Task: estimate the transition-state theory on optB88-vdW//r²SCAN+rVV10 result for the reaction EtOH → OEt* + H* (by O-H scission, opening one of the surface's Si-O bonds; EtOH = ethanol) on methyl-terminated amorphous SiO2 with residual OH (2.8 Si-CH3 and 1.4 OH per nm²), a model of SiOCH (surface cell area 1.45 nm², p = 10 Pa) (remark: r2SCAN+rVV10 missed its lab check on sticking probabilities; one patch of a glass that a learned potential made; the slab may have a lower form).
Answer: Arrhenius activation energy of the surface reaction starting from the adsorbed state at 250 °C 0.87 eV, log10 of the rate constant from the adsorbed state in s⁻¹ at 250 °C 3.2, log kb (base 10, backward reaction, s⁻¹) at 250 °C 4.5 and log10 of the forward rate per site in s⁻¹ at 250 °C, ignoring the reverse reaction -1.5

Task: estimate the LAK on r²SCAN geometries result for a Ga atom (bonded to 4 O; 2.99 Å from the defect) at an O vacancy holding one H (charge -1; as H on metal; the missing O was bonded to 2 In and 1 Zn; nearest metals In at 1.8 Å, In at 1.8 Å, Zn at 2.0 Å, Ga at 3.0 Å and Ga at 3.4 Å) in InGaZnO4 (amorphous, quench rate = 3 K/ps) (remark: such values missed their lab check; a learned potential made the glass; metals trap two of the electrons, and in HSE06 such forms are almost never as stable as charge +1; the sign means little, as η is near 1).
Answer: quadrupole interaction constant C_Q of the ⁷¹Ga nucleus 17.0 MHz